Calculations on Ag1 In8 (100) [I4/mmm] (slab thickness = 9.8 Å) with r²SCAN+rVV10 (remark: doubtful: it includes the strain energy of another functional's geometry) yield a surface energy of 0.53 J/m2. With PBEsol, we obtain for Ga1 In3 P1 Sb3 (112̄0) [R3m] (slab thickness = 6.6 Å) a surface energy of 0.49 J/m2.